Relaxed structures from a DFT study of these cases:
- Fe on Ga's site with added H near the interface of Al2O3 on GaN(0001)
- Fe on Ga's site near the interface of Al2O3 on GaN(0001)

They can include metastable forms and reference structures, such as a clean host or a free molecule. Learned potentials proposed many of the starting structures, and made any amorphous part.

A periodic cell (Al52FeGa74H5N75O79, charge +1, net moment 5 μB), relaxed in r2SCAN:
286
Lattice="11.4785 0 0 -0.4415 11.47 0 -0.3313 -0.3754 23.6772" pbc="T T T"
N 7.856 5.501 0.039
N 0.79 10.09 0.038
N 8.734 2.462 0.105
N 2.522 4.009 0.077
N 10.949 4.791 0.119
N 6.531 0.175 0.228
N 0.332 1.691 0.189
N 4.744 6.267 0.169
N 1.681 7.064 0.25
N 6.956 8.556 0.15
N 3.901 9.367 0.189
N 10.041 7.834 0.291
N 9.149 10.892 0.286
Ga 5.154 1.488 0.666
Ga 2.157 2.199 0.69
Ga 7.348 3.742 0.667
Ga 4.308 4.47 0.746
Ga 2.542 10.63 0.736
Ga 8.29 0.739 0.836
Ga 10.468 3.015 0.755
Ga 1.22 5.245 0.793
Ga 9.57 6.006 0.796
Ga 6.55 6.751 0.767
Ga 3.478 7.575 0.813
Ga 0.339 8.357 0.824
Ga 5.665 9.83 0.821
Ga 10.962 11.34 0.788
Ga 8.677 9.082 0.874
N 5.178 1.445 2.663
N 2.112 2.207 2.666
N 10.494 2.981 2.711
N 7.39 3.732 2.673
N 4.303 4.492 2.713
N 1.224 5.266 2.74
N 6.526 6.788 2.731
N 2.538 10.625 2.708
N 10.947 11.379 2.741
N 8.276 0.7 2.767
N 9.607 6.017 2.75
N 3.434 7.564 2.755
N 0.351 8.33 2.764
N 8.716 9.087 2.8
N 5.645 9.858 2.762
Ga 3.427 0.94 3.334
Ga 0.351 1.715 3.326
Ga 5.636 3.218 3.326
Ga 6.499 0.189 3.359
Ga 8.721 2.491 3.357
Ga 2.546 3.981 3.352
Ga 10.938 4.755 3.377
Ga 7.836 5.5 3.353
Ga 4.759 6.273 3.351
Ga 1.672 7.044 3.385
Ga 10.055 7.802 3.376
Ga 6.949 8.566 3.396
Ga 3.866 9.357 3.362
Ga 0.795 10.109 3.379
Ga 9.157 10.883 3.355
N 6.51 0.182 5.316
N 3.415 0.934 5.305
N 0.342 1.711 5.295
N 8.739 2.47 5.322
N 5.64 3.221 5.293
N 2.538 3.983 5.318
N 10.942 4.753 5.337
N 7.847 5.514 5.31
N 4.757 6.288 5.31
N 1.663 7.042 5.34
N 10.061 7.806 5.334
N 6.961 8.584 5.344
N 3.862 9.354 5.322
N 0.77 10.109 5.341
N 9.148 10.872 5.316
Ga 11.339 -0.07 5.832
Ga 8.276 0.688 5.945
Ga 5.18 1.447 5.944
Ga 7.402 3.737 5.945
Ga 4.315 4.498 5.921
Ga 6.528 6.79 5.943
Ga 3.432 7.561 5.947
Ga 5.632 9.868 5.95
Ga 2.102 2.207 5.964
Ga 10.502 2.974 5.968
Ga 1.224 5.259 5.983
Ga 9.607 6.021 5.959
Ga 0.341 8.314 5.973
Ga 8.739 9.079 5.952
Ga 2.545 10.623 5.957
H 1.014 -0.004 7.632
N 0.008 -0.016 7.879
N 8.334 0.66 7.906
N 5.183 1.441 7.896
N 2.097 2.191 7.939
N 10.51 2.976 7.937
N 7.417 3.73 7.898
N 4.321 4.508 7.868
N 9.602 6.017 7.913
N 6.551 6.813 7.891
N 3.432 7.57 7.901
N 0.347 8.261 7.936
N 8.791 9.089 7.909
N 5.64 9.88 7.901
N 2.51 10.624 7.927
N 1.223 5.242 7.96
Ga 8.739 2.456 8.546
Ga 5.64 3.231 8.504
Ga 2.589 3.975 8.548
Ga 4.78 6.296 8.489
Ga 6.985 8.61 8.511
Ga 3.878 9.354 8.542
Ga 6.526 0.198 8.553
Ga 3.436 0.931 8.602
Ga 10.904 4.766 8.588
Ga 7.842 5.519 8.56
Ga 1.699 7.019 8.585
Ga 10.062 7.763 8.598
Ga 9.175 10.846 8.583
Ga 0.344 1.786 8.684
Fe 0.849 9.929 8.731
N 5.641 3.25 10.426
N 4.795 6.319 10.41
N 7.012 8.668 10.44
N 6.512 0.245 10.496
N 3.412 0.917 10.55
N 8.752 2.446 10.481
N 2.614 3.967 10.508
N 7.823 5.527 10.52
N 10.083 7.742 10.546
N 3.87 9.373 10.479
N 9.263 10.881 10.499
N 0.357 1.642 10.645
N 10.884 4.741 10.56
N 1.71 7.017 10.567
N 0.828 9.984 10.645
Ga 1.236 5.204 11.018
Ga 7.399 3.715 11.054
Ga 4.392 4.555 11.074
Ga 6.525 6.868 11.075
Ga 3.505 7.582 11.092
Ga 8.794 9.103 11.098
Ga 5.654 9.92 11.064
Ga 8.302 0.664 11.175
Ga 5.17 1.518 11.17
Ga 2.149 2.213 11.232
Ga 10.474 2.935 11.171
Ga 2.575 10.607 11.243
Ga 9.538 6.011 11.29
Ga 0.346 8.198 11.301
Ga -0.491 11.275 11.326
H 8.375 0.553 12.702
O 1.104 5.03 12.845
O 6.602 7.399 12.83
O 4.814 1.926 12.936
O 7.324 3.36 12.871
O 4.783 4.777 12.914
O 3.896 7.511 12.888
O 9.094 8.972 12.921
O 5.347 10.004 12.874
O 1.839 2.456 13.06
O 10.393 3.006 13.092
O 9.043 6.135 13.139
O -0.242 10.728 13.109
O 2.571 10.841 13.111
O 0.234 7.848 13.187
Al 5.606 3.303 13.748
Al 8.157 7.683 13.673
Al 0.504 3.599 13.81
Al 5.311 8.388 13.812
Al 8.721 2.908 13.902
Al 4.043 6.069 13.919
Al 4.186 10.902 13.945
Al 0.849 6.373 13.962
Al 10.578 9.21 14.097
Al 1.143 11.154 14.333
Al 2.831 2.41 14.555
O 8.65 1.328 14.743
O -0.285 5.226 14.833
O 2.446 6.194 14.761
Al 9.344 5.74 14.927
O 6.975 8.631 14.853
O 5.533 0.484 15.019
O 4.124 3.595 14.995
O 4.269 9.428 14.974
O 5.097 6.864 15.057
O 9.649 7.633 15.102
O 0.416 0.794 15.19
O 3.037 0.751 15.231
O 6.661 2.984 15.223
O 8.979 4.022 15.194
O 0.709 9.63 15.237
O 9.442 10.255 15.224
Al 10.142 0.512 15.378
O 1.356 3.156 15.372
Al 7.025 1.18 15.599
O 7.535 5.95 15.655
Al 7.959 9.652 15.952
Al 6.508 7.326 16.132
Al 7.459 4.231 16.295
Al 4.498 0.851 16.51
Al 2.434 6.506 16.507
Al -0.149 5.083 16.642
O 7.252 11.106 16.567
Al 0.618 1.988 16.651
Al 4.34 3.97 16.728
Al 4.079 9.171 16.665
O 10.314 1.466 16.843
O 2.598 8.229 16.841
O 0.747 6.535 16.863
Al 0.976 9.09 16.894
O 9.736 5.835 16.962
Al 9.618 7.619 17.03
O 7.968 8.279 17.086
O 6.146 1.456 17.212
O 3.806 2.377 17.281
O 5.917 4.534 17.365
O 3.221 5.219 17.414
O 5.33 8.061 17.351
O 10.763 8.912 17.438
O 0.003 3.575 17.518
O 3.978 10.764 17.464
O 8.498 3.834 17.779
Al 9.543 2.468 18.04
Al 7.137 0.379 18.089
O 1.505 1.403 18.127
O 1.552 9.858 18.474
Al 9.055 5.371 18.703
O 8.484 1.197 18.771
Al 3.29 2.326 18.971
O 9.691 7.231 19.006
Al 5.068 7.684 19.066
Al 10.265 9.316 19.119
Al 1.528 -0.018 19.208
Al 5.885 4.645 19.196
O 5.9 10.803 19.258
O -0.635 11.031 19.309
Al 0.305 3.478 19.392
O 2.13 3.685 19.358
Al 2.921 5.329 19.377
O 4.641 6.018 19.42
O 1.663 6.65 19.449
O 3.742 8.818 19.428
O 8.675 10.131 19.359
Al 4.087 10.659 19.366
O 10.556 2.207 19.506
O 10.699 4.969 19.459
O 3.39 0.609 19.603
Al 9.857 0.509 19.685
O 4.801 3.277 19.668
O 7.526 5.218 19.707
Al 1.938 8.453 19.653
Al -0.203 6.676 19.824
O 6.494 8.1 19.94
Al 7.107 9.694 19.87
O 0.107 8.513 20.083
O 1.574 -0.277 21.14
O 6.723 2.086 21.342
O 0.528 3.627 21.315
O 3.034 5.147 21.304
O 3.973 10.626 21.329
O 9.319 0.635 21.417
Al 5.232 2.943 21.548
O 5.797 4.775 21.534
O 2.033 8.651 21.474
O 3.399 2.291 21.552
O 8.953 3.863 21.579
Al 7.594 5.136 21.646
O 10.782 6.327 21.564
O 7.234 9.763 21.641
Al 3.16 0.462 21.673
O 8.015 6.924 21.729
O 4.824 7.645 21.746
O 10.02 9.268 21.745
Al 0.469 9.595 21.763
Al 8.339 2.138 21.892
Al 2.229 3.649 21.861
Al 10.6 4.526 21.911
Al 6.625 8.072 21.886
Al 4.471 5.9 21.982
Al 3.659 9.006 22.009
Al 9.622 7.531 22.141
Al 8.757 10.482 22.142
H -0.021 1.294 22.844
H 6.231 -0.231 22.883
H 1.348 6.715 22.906
N 5.255 2.868 23.65
N 3.088 0.514 23.65

A periodic cell (Al52FeGa74H5N75O79, net moment 4 μB), relaxed in r2SCAN:
286
Lattice="11.4785 0 0 -0.4415 11.47 0 -0.3313 -0.3754 23.6772" pbc="T T T"
N 7.86 5.506 0.032
N 0.791 10.096 0.029
N 8.736 2.467 0.098
N 2.524 4.015 0.072
N 10.951 4.796 0.113
N 6.959 8.56 0.142
N 6.534 0.18 0.219
N 0.333 1.697 0.18
N 4.747 6.272 0.162
N 1.682 7.07 0.245
N 3.903 9.372 0.185
N 10.045 7.841 0.284
N 9.151 10.896 0.278
Ga 5.156 1.492 0.665
Ga 2.157 2.203 0.689
Ga 7.352 3.747 0.666
Ga 4.31 4.476 0.745
Ga 2.542 10.634 0.738
Ga 8.293 0.743 0.835
Ga 10.47 3.02 0.754
Ga 1.222 5.251 0.793
Ga 9.574 6.012 0.795
Ga 6.553 6.757 0.766
Ga 3.48 7.579 0.812
Ga 0.341 8.366 0.827
Ga 5.668 9.836 0.819
Ga 10.964 11.346 0.788
Ga 8.681 9.088 0.874
N 5.18 1.452 2.653
N 2.113 2.214 2.656
N 10.495 2.99 2.703
N 7.392 3.739 2.666
N 4.306 4.498 2.706
N 1.226 5.273 2.734
N 9.61 6.026 2.744
N 6.529 6.795 2.724
N 3.437 7.569 2.747
N 2.537 10.63 2.702
N 10.949 11.387 2.731
N 8.277 0.707 2.76
N 0.354 8.341 2.762
N 8.718 9.096 2.793
N 5.647 9.863 2.754
Ga 3.428 0.946 3.333
Ga 0.351 1.721 3.329
Ga 5.638 3.223 3.326
Ga 6.5 0.195 3.358
Ga 8.723 2.496 3.358
Ga 2.547 3.986 3.352
Ga 10.94 4.763 3.378
Ga 7.84 5.508 3.354
Ga 4.763 6.279 3.351
Ga 1.674 7.052 3.387
Ga 10.056 7.813 3.381
Ga 6.954 8.575 3.398
Ga 3.868 9.363 3.363
Ga 0.792 10.123 3.396
Ga 9.162 10.893 3.367
N 6.505 0.188 5.307
N 3.417 0.944 5.291
N 0.344 1.73 5.279
N 8.737 2.479 5.316
N 5.642 3.227 5.287
N 2.541 3.989 5.312
N 10.942 4.767 5.332
N 7.851 5.522 5.305
N 4.764 6.29 5.303
N 1.668 7.049 5.332
N 10.061 7.819 5.329
N 6.966 8.592 5.34
N 3.865 9.357 5.312
N 0.77 10.125 5.348
N 9.154 10.89 5.308
Ga 11.355 -0.043 5.894
Ga 8.272 0.693 5.949
Ga 5.176 1.452 5.947
Ga 7.404 3.745 5.945
Ga 4.316 4.502 5.92
Ga 6.533 6.799 5.944
Ga 3.438 7.567 5.943
Ga 2.1 2.206 5.962
Ga 10.503 2.985 5.967
Ga 1.227 5.267 5.982
Ga 9.611 6.038 5.964
Ga 0.344 8.326 5.983
Ga 8.746 9.101 5.961
Ga 5.633 9.873 5.951
Ga 2.545 10.635 5.969
N 11.21 0.106 7.825
N 8.255 0.691 7.903
N 5.165 1.459 7.894
N 2.095 2.189 7.928
N 10.502 2.997 7.93
N 7.411 3.746 7.895
N 4.319 4.505 7.866
N 9.602 6.034 7.915
N 6.554 6.812 7.889
N 3.453 7.553 7.893
N 0.346 8.226 7.914
N 8.781 9.1 7.915
N 5.665 9.877 7.899
N 2.615 10.635 7.896
N 1.23 5.232 7.955
H -0.018 10.886 8.148
Ga 8.731 2.464 8.533
Ga 5.639 3.232 8.501
Ga 2.585 3.962 8.542
Ga 4.788 6.287 8.486
Ga 7 8.609 8.511
Ga 3.919 9.342 8.54
Ga 6.493 0.21 8.552
Ga 3.419 0.921 8.591
Ga 0.337 1.749 8.629
Ga 10.903 4.774 8.579
Ga 7.849 5.527 8.555
Ga 1.708 7.007 8.579
Ga 10.078 7.795 8.592
Ga 9.124 10.896 8.573
Fe 1.225 9.671 8.83
N 5.642 3.249 10.428
N 4.798 6.313 10.41
N 7.014 8.659 10.444
N 6.499 0.245 10.502
N 8.747 2.448 10.473
N 2.613 3.958 10.507
N 7.826 5.527 10.519
N 10.089 7.744 10.549
N 3.886 9.368 10.491
N 9.236 10.883 10.513
N 3.409 0.912 10.55
N 0.355 1.631 10.617
N 10.885 4.738 10.556
N 1.714 7.002 10.576
N 0.844 9.975 10.703
Ga 7.4 3.715 11.049
Ga 1.236 5.194 11.014
Ga 10.479 2.922 11.142
Ga 4.388 4.551 11.068
Ga 6.527 6.864 11.07
Ga 3.505 7.577 11.089
Ga 8.797 9.105 11.092
Ga 5.663 9.916 11.064
Ga 8.294 0.667 11.174
Ga 5.159 1.518 11.17
Ga 2.134 2.2 11.214
Ga 9.543 6.013 11.277
Ga 0.353 8.2 11.307
Ga 2.579 10.606 11.262
Ga -0.486 11.255 11.295
H 8.333 0.607 12.707
O 1.104 5.021 12.846
O 6.604 7.383 12.834
O 4.808 1.94 12.941
O 7.323 3.371 12.874
O 4.778 4.778 12.912
O 3.896 7.503 12.892
O 9.092 8.972 12.925
O 5.366 9.988 12.881
O 1.834 2.446 13.055
O 10.393 2.998 13.079
O 9.045 6.131 13.136
O -0.253 10.74 13.118
O 2.588 10.851 13.136
O 0.23 7.846 13.203
Al 5.607 3.313 13.742
Al 8.161 7.678 13.666
Al 0.502 3.585 13.795
Al 5.316 8.368 13.808
Al 8.728 2.901 13.886
Al 4.034 6.06 13.921
Al 4.205 10.875 13.943
Al 0.842 6.366 13.956
Al 10.58 9.223 14.081
Al 1.139 11.167 14.324
Al 2.832 2.42 14.546
O 8.644 1.331 14.753
O -0.295 5.228 14.831
O 2.435 6.196 14.766
Al 9.339 5.733 14.917
O 6.975 8.617 14.856
O 5.521 0.478 15.019
O 4.115 3.613 14.997
O 4.276 9.409 14.978
O 5.095 6.848 15.062
O 9.643 7.625 15.107
O 0.409 0.805 15.182
O 6.644 2.982 15.229
O 8.976 4.013 15.188
O 0.716 9.65 15.243
O 9.441 10.249 15.23
O 3.017 0.778 15.259
Al 10.139 0.508 15.372
O 1.349 3.165 15.369
Al 7.014 1.179 15.595
O 7.534 5.94 15.658
Al 7.957 9.643 15.951
Al 6.506 7.316 16.13
Al 7.459 4.222 16.293
Al 4.483 0.853 16.506
Al 2.422 6.499 16.512
Al 0.618 1.98 16.642
Al -0.158 5.063 16.633
O 7.242 11.096 16.56
Al 4.344 3.975 16.728
Al 4.074 9.162 16.667
O 10.315 1.441 16.85
O 2.585 8.226 16.846
O 0.746 6.496 16.895
Al 0.98 9.117 16.895
O 9.732 5.827 16.966
Al 9.622 7.613 17.021
O 7.97 8.274 17.09
O 6.138 1.448 17.21
O 3.81 2.385 17.289
O 5.921 4.534 17.371
O 3.23 5.225 17.419
O 5.328 8.054 17.351
O 10.771 8.904 17.437
O -0.021 3.555 17.515
O 3.972 10.759 17.459
O 8.498 3.825 17.778
Al 9.553 2.464 18.032
Al 7.137 0.375 18.081
O 1.499 1.403 18.125
O 1.557 9.867 18.478
Al 9.058 5.366 18.698
O 8.483 1.195 18.764
Al 3.299 2.333 18.978
O 9.696 7.231 19.006
Al 5.069 7.683 19.066
Al 10.264 9.306 19.118
Al 1.525 -0.012 19.21
Al 5.89 4.647 19.2
O 8.674 10.128 19.348
O 5.899 10.8 19.252
O -0.636 11.024 19.31
Al 0.305 3.471 19.389
O 2.129 3.687 19.35
Al 2.924 5.329 19.373
O 4.645 6.018 19.425
O 3.743 8.819 19.421
Al 4.084 10.66 19.358
O 10.555 2.202 19.509
O 10.703 4.965 19.456
O 1.671 6.651 19.456
O 3.392 0.613 19.599
Al 9.855 0.504 19.677
O 4.805 3.281 19.672
O 7.532 5.219 19.705
Al 1.94 8.454 19.651
Al -0.196 6.674 19.816
O 6.497 8.099 19.936
Al 7.107 9.693 19.863
O 0.113 8.511 20.079
O 1.575 -0.271 21.136
O 6.726 2.091 21.335
O 0.531 3.626 21.31
O 3.039 5.145 21.3
O 3.974 10.629 21.322
O 9.316 0.634 21.409
O 3.398 2.294 21.545
O 5.803 4.78 21.529
O 2.037 8.659 21.47
Al 5.236 2.948 21.553
O 8.958 3.865 21.574
Al 7.599 5.14 21.648
O 10.785 6.328 21.556
O 7.235 9.766 21.632
Al 3.162 0.465 21.673
O 8.02 6.928 21.722
O 4.825 7.65 21.739
O 10.02 9.271 21.733
Al 0.471 9.599 21.76
Al 8.342 2.14 21.888
Al 2.23 3.651 21.863
Al 10.604 4.528 21.908
Al 6.628 8.075 21.884
Al 4.474 5.904 21.978
Al 3.662 9.011 22.009
Al 9.627 7.534 22.136
Al 8.758 10.484 22.138
H -0.02 1.299 22.836
H 6.235 -0.226 22.875
H 1.347 6.722 22.902
N 3.09 0.518 23.644
N 5.257 2.873 23.641

A periodic cell (Al52FeGa74H5N75O79, charge -1, net moment 3 μB), relaxed in r2SCAN:
286
Lattice="11.4785 0 0 -0.4415 11.47 0 -0.3313 -0.3754 23.6772" pbc="T T T"
N 7.864 5.505 0.032
N 0.793 10.094 0.023
N 8.741 2.465 0.1
N 2.526 4.015 0.075
N 10.956 4.795 0.117
N 6.965 8.559 0.14
N 6.54 0.18 0.215
N 0.336 1.697 0.176
N 4.75 6.271 0.162
N 1.686 7.068 0.239
N 3.908 9.371 0.181
N 10.047 7.839 0.28
N 9.154 10.894 0.274
Ga 5.162 1.491 0.668
Ga 2.159 2.202 0.696
Ga 7.357 3.746 0.673
Ga 2.546 10.634 0.737
Ga 8.299 0.74 0.842
Ga 10.475 3.018 0.764
Ga 4.313 4.476 0.751
Ga 1.225 5.252 0.802
Ga 9.579 6.013 0.804
Ga 6.557 6.757 0.771
Ga 3.481 7.578 0.814
Ga 0.344 8.363 0.826
Ga 5.673 9.836 0.819
Ga 10.967 11.345 0.788
Ga 8.686 9.087 0.88
N 5.189 1.453 2.649
N 2.114 2.214 2.656
N 10.502 2.985 2.709
N 7.398 3.739 2.667
N 4.309 4.498 2.706
N 1.229 5.276 2.739
N 9.616 6.027 2.749
N 6.532 6.794 2.725
N 3.437 7.567 2.744
N 5.656 9.864 2.748
N 2.544 10.631 2.692
N 10.954 11.385 2.723
N 8.286 0.704 2.762
N 0.357 8.338 2.753
N 8.726 9.094 2.795
Ga 3.434 0.948 3.333
Ga 0.355 1.709 3.349
Ga 5.642 3.223 3.333
Ga 6.508 0.194 3.365
Ga 8.729 2.493 3.369
Ga 2.549 3.986 3.361
Ga 10.944 4.759 3.391
Ga 7.844 5.509 3.363
Ga 4.763 6.281 3.359
Ga 1.671 7.058 3.402
Ga 10.067 7.815 3.399
Ga 6.96 8.576 3.405
Ga 3.875 9.362 3.359
Ga 0.797 10.12 3.394
Ga 9.175 10.891 3.384
N 6.515 0.188 5.308
N 3.427 0.951 5.277
N 0.349 1.709 5.292
N 8.743 2.477 5.32
N 5.647 3.232 5.288
N 2.54 3.995 5.313
N 10.945 4.76 5.338
N 7.855 5.525 5.31
N 4.761 6.294 5.307
N 1.662 7.059 5.343
N 10.075 7.822 5.341
N 6.969 8.591 5.341
N 3.879 9.352 5.294
N 0.787 10.119 5.32
N 9.169 10.884 5.314
Ga 4.316 4.504 5.928
Ga 11.38 -0.077 5.964
Ga 8.288 0.685 5.96
Ga 5.182 1.453 5.952
Ga 2.104 2.205 5.968
Ga 10.515 2.969 5.984
Ga 7.411 3.744 5.954
Ga 1.227 5.276 5.995
Ga 9.619 6.04 5.974
Ga 6.532 6.801 5.952
Ga 3.433 7.576 5.953
Ga 0.354 8.356 6.037
Ga 8.75 9.099 5.974
Ga 5.633 9.873 5.959
Ga 2.554 10.632 5.953
N 2.616 10.638 7.847
N 11.323 -0.048 7.861
N 8.278 0.679 7.909
N 5.178 1.468 7.893
N 2.1 2.211 7.921
N 10.52 2.972 7.94
N 7.417 3.749 7.9
N 4.316 4.515 7.87
N 9.611 6.037 7.919
N 6.542 6.815 7.893
N 3.432 7.573 7.898
N 8.763 9.091 7.919
N 5.646 9.879 7.903
N 1.223 5.273 7.963
N 0.359 8.357 7.969
Ga 6.503 0.209 8.546
Ga 8.744 2.455 8.532
Ga 5.638 3.238 8.502
Ga 2.568 3.979 8.535
Ga 4.766 6.304 8.486
Ga 6.985 8.618 8.511
Ga 3.857 9.371 8.524
Ga 3.409 0.907 8.575
Ga 0.351 1.638 8.615
Ga 10.908 4.76 8.574
Ga 7.851 5.536 8.553
Ga 1.663 7.097 8.574
Ga 10.1 7.818 8.582
Ga 9.197 10.885 8.558
Fe 0.818 10.251 8.727
H 1.577 0.094 9.346
N 5.634 3.256 10.433
N 4.781 6.32 10.411
N 6.993 8.664 10.446
N 6.493 0.249 10.5
N 8.737 2.454 10.475
N 2.602 3.963 10.503
N 7.811 5.531 10.518
N 10.064 7.742 10.545
N 3.855 9.375 10.476
N 9.223 10.886 10.516
N 3.42 0.92 10.555
N 0.333 1.64 10.641
N 10.874 4.744 10.556
N 1.7 7.011 10.568
N 0.796 9.957 10.712
Ga 7.393 3.718 11.045
Ga 1.228 5.204 10.996
Ga 5.632 9.922 11.045
Ga 10.472 2.929 11.134
Ga 4.374 4.556 11.061
Ga 6.511 6.87 11.062
Ga 3.485 7.588 11.078
Ga 8.783 9.11 11.081
Ga 8.288 0.665 11.163
Ga 5.154 1.52 11.17
Ga 2.123 2.198 11.196
Ga 2.53 10.601 11.22
Ga 9.531 6.017 11.263
Ga 0.335 8.201 11.273
Ga -0.504 11.257 11.31
H 8.319 0.628 12.7
O 1.101 5.026 12.838
O 6.585 7.381 12.833
O 7.321 3.383 12.879
O 4.766 4.779 12.912
O 3.881 7.507 12.888
O 9.075 8.974 12.923
O 5.348 9.99 12.871
O 4.811 1.937 12.953
O 1.839 2.453 13.05
O 10.392 3.006 13.085
O 9.029 6.134 13.134
O -0.277 10.744 13.142
O 2.568 10.856 13.122
O 0.212 7.849 13.196
Al 5.607 3.319 13.737
Al 8.144 7.679 13.652
Al 0.509 3.584 13.78
Al 5.298 8.375 13.795
Al 8.73 2.904 13.881
Al 4.022 6.065 13.913
Al 0.833 6.372 13.939
Al 4.187 10.885 13.926
Al 10.57 9.216 14.067
Al 1.134 11.158 14.313
Al 2.838 2.419 14.534
O 8.647 1.334 14.756
O -0.301 5.242 14.83
O 2.423 6.2 14.764
Al 9.333 5.737 14.906
O 6.965 8.617 14.854
O 5.523 0.466 15.017
O 4.114 3.614 15
O 4.259 9.414 14.969
O 5.079 6.85 15.062
O 9.635 7.624 15.109
O 0.417 0.803 15.186
O 6.64 2.982 15.231
O 8.972 4.016 15.188
O 0.721 9.648 15.247
O 9.44 10.245 15.235
O 3.024 0.782 15.258
Al 10.145 0.503 15.362
O 1.347 3.168 15.365
Al 7.013 1.178 15.587
O 7.525 5.939 15.662
Al 7.953 9.64 15.945
Al 6.496 7.316 16.12
Al 7.459 4.221 16.291
Al 4.483 0.85 16.498
Al 2.416 6.493 16.51
Al 0.62 1.977 16.635
Al -0.167 5.058 16.626
O 7.239 11.092 16.558
Al 4.346 3.972 16.727
Al 4.067 9.161 16.656
O 10.317 1.432 16.847
O 0.748 6.475 16.923
O 2.58 8.22 16.851
Al 0.98 9.122 16.896
O 9.727 5.829 16.972
Al 9.617 7.614 17.013
O 7.965 8.275 17.09
O 6.138 1.445 17.207
O 3.813 2.383 17.293
O 5.324 8.057 17.346
O 5.922 4.529 17.376
O 3.235 5.225 17.419
O 10.774 8.897 17.44
O -0.033 3.549 17.511
O 3.969 10.756 17.456
O 8.499 3.821 17.778
Al 9.56 2.463 18.025
Al 7.139 0.374 18.075
O 1.496 1.403 18.125
O 1.559 9.869 18.48
Al 9.059 5.365 18.697
O 8.485 1.194 18.758
Al 3.304 2.334 18.981
O 9.696 7.234 19.013
Al 5.069 7.683 19.06
Al 10.261 9.297 19.12
Al 1.523 -0.011 19.21
Al 5.893 4.646 19.202
O 5.899 10.801 19.249
O 2.129 3.688 19.344
O 8.673 10.127 19.343
O -0.637 11.018 19.311
Al 0.305 3.47 19.385
Al 2.927 5.328 19.371
O 4.647 6.018 19.424
O 3.745 8.818 19.421
Al 4.084 10.659 19.353
O 10.556 2.198 19.508
O 10.705 4.964 19.452
O 1.677 6.65 19.465
O 3.393 0.613 19.598
Al 1.943 8.454 19.65
Al 9.854 0.502 19.673
O 4.807 3.281 19.676
O 7.535 5.216 19.706
Al -0.193 6.671 19.812
O 6.497 8.098 19.931
Al 7.106 9.692 19.858
O 0.117 8.509 20.078
O 1.577 -0.27 21.134
O 6.731 2.094 21.335
O 0.535 3.626 21.309
O 3.044 5.141 21.299
O 3.975 10.629 21.318
O 9.315 0.632 21.405
O 3.398 2.294 21.542
O 5.806 4.781 21.528
O 2.04 8.661 21.468
Al 5.24 2.949 21.559
O 8.963 3.863 21.575
O 10.787 6.324 21.554
O 7.235 9.764 21.627
Al 3.163 0.465 21.674
Al 7.603 5.138 21.652
O 8.022 6.927 21.718
O 4.828 7.649 21.736
O 10.019 9.268 21.725
Al 0.473 9.599 21.76
Al 8.346 2.139 21.892
Al 2.232 3.651 21.869
Al 10.608 4.526 21.915
Al 6.63 8.074 21.884
Al 4.477 5.903 21.98
Al 3.665 9.011 22.008
Al 9.629 7.531 22.135
Al 8.758 10.482 22.137
H -0.016 1.302 22.832
H 6.243 -0.224 22.872
H 1.35 6.717 22.897
N 3.093 0.519 23.641
N 5.26 2.874 23.639
